We ran r²SCAN+rVV10 on the reaction Mo(cht)(CO)3 → Mo(cht)(CO)2* + CO (Mo(cht)(CO)3 = tricarbonyl(cycloheptatriene)molybdenum) on hydroxylated m-ZrO2(-111) with 4.5 × 10¹⁴ bridging OH/cm² (supercell area of 1.33 nm²) and found that its Mo–O bond length of the newly formed bond in the product is 2.19 Å. When the reaction Mo(MeCp)(CO)2(NO) → Mo(MeCp)(CO)(NO)* + CO (Mo(MeCp)(CO)2(NO) = dicarbonyl(methylcyclopentadienyl)(nitrosyl)molybdenum) on a-WO3 surface (4.1 OH nm⁻²) representing the native oxide of tungsten (supercell area of 1.46 nm²) is calculated with r²SCAN+rVV10 (remark: one patch of a glass that a learned potential made), the Mo–O bond length of the newly formed bond in the product is 2.08 Å. When the reaction O-H* + MoF6 → O-MoF5* + HF on hydroxylated rutile-type SnO2(110) with 4.7 μ1-OH and 4.7 μ2-OH per nm² (supercell area of 1.29 nm²) is calculated with r²SCAN+rVV10 (remark: other bonds change too; sensitive to the slab's thickness), the Mo–O bond length of the newly formed bond in the product is 1.76 Å. We ran r²SCAN+rVV10 on the reaction Mo(CO)6 → Mo(CO)5* + CO on α-cristobalite SiO2(101) with 4.9 OCH3 per nm² (1.63 nm² cell) and found that its Mo–O bond length of the newly formed bond in the product is 2.33 Å. When the reaction O-H* + MoOCl4 → O-MoOCl3* + HCl on amorphous HfO2 surface with an OH density of 6.7 nm⁻² (supercell area of 1.19 nm²) is calculated with r²SCAN+rVV10 (remark: one patch of a glass that a learned potential made), the Mo–O bond length of the newly formed bond in the product is 1.79 Å. When the reaction O-H* + MoF6 → O-MoF5* + HF on Si0.5Ge0.5(100) carrying OH on the Si and H on the Ge of each dimer, alternately on either side of the row (supercell area of 1.22 nm²) is calculated with r²SCAN+rVV10 (remark: one random arrangement of the alloy), the Mo–O bond length of the newly formed bond in the product is 1.83 Å.